First-principles data

1. non-crystalline Ga-Zn oxide of metal composition Ga:Zn = 1:5, O atom (neighbours Zn at 1.96 Å (which has 4 O), Zn at 2.01 Å (4 O), Zn at 2.06 Å (4 O), Zn at 2.08 Å (4 O); 2.47 Å from the defect) with the most spin in its sphere at interstitial H (charge 0; as H on metal; nearest metals Zn at 1.7 Å, Zn at 1.8 Å, Zn at 3.0 Å, Zn at 3.2 Å and Zn at 3.3 Å): HSE06 on r2SCAN geometries (remark: a learned potential made the glass; this form is never the stable one in HSE06) isotropic ¹⁷O hyperfine coupling -32.0 MHz, principal ¹⁷O hyperfine value (smallest in size) 5.0 MHz, principal ¹⁷O hyperfine value (middle in size) 5.0 MHz, principal ¹⁷O hyperfine value (largest in size) -105 MHz
2. bare Mo(110), C atom (in C4H10Al; bonded to 2 H, C and Al) of reacted AlEt3 (split into C4H10Al (on Mo) and C2H5 (on Mo)), coverage 0.89 per nm²: r2SCAN+rVV10 (remark: other products may be lower) bond length C-H 1.10 Å, bond length C-C 1.53 Å, bond length C-Al 1.98 Å, height above the adsorbate-free surface's top heavy atom 3.9 Å